First-principles data

PW in P6$_{3}$/mmc, 2.5 GPa, relaxed from the NiAs prototype; LDA (VWN) (remark: doubtful: it includes the strain energy of another functional's geometry); enthalpy relative to the WC-type phase 67.80 meV/atom
NW in P6$_{3}$mc, at 8 gigapascals; r²SCAN (remark: doubtful: it includes the strain energy of another functional's geometry); enthalpy relative to the WC-type phase 93.67 meV/atom